Boltzmann equation in r2SCAN run on Y4GeS3 in R-3m, temperature: 300 (remark: without scattering by electrons; metallic, and in good metals electrons carry most of the heat; the lattice part leaves out scattering by electrons, so may be too high) finished: mean lattice thermal conductivity at 300 K by the Boltzmann equation in r2SCAN = 9.96 W/(m K), lattice thermal conductivity in its worst direction at 300 K by the Boltzmann equation in r2SCAN = 7.43 W/(m K), ratio of the best direction's lattice thermal conductivity to the worst's at 300 K by the Boltzmann equation in r2SCAN = 1.51
G₀W₀@r2SCAN run on orthorhombic YAlO₃ finished: least direct gap by G0W0 from r2SCAN = 8.37 eV, excess of the least direct gap over the band gap by G0W0 from r2SCAN = 0.00 eV
DFT (r2SCAN) run on lithium beryllium antimonide LiBeSb in P6₃mc, (11-20) face finished: surface energy = 0.7 J/m²
HSE06 fit to orders run on Mn₃Si₂Se₆ in P-31c, transition: Curie finished: Curie-Weiss temperature by the fit to orders in HSE06 = -189 K
DFT (LDA) run on delta-HfN, compare: structure finished: theoretical band gap in LDA = 0.00 eV; vs expt.: band gap = 0 eV (a metal, no gap)
DFT (r2SCAN) run on lithium nickel iron oxide Li₅Ni₂Fe₅O₁₂ in C2 finished: volume = 9 Å³ per atom
DFT (r2SCAN) run on copper mercury tin telluride Cu₂HgSnTe₄ in I-42m finished: volume = 30 Å³ per atom
diffusion Monte Carlo on cohesion (with LDA's fixed nodes) run on cubic CsClO4 in F-43m finished: cohesive energy by diffusion Monte Carlo = 2.82 eV per atom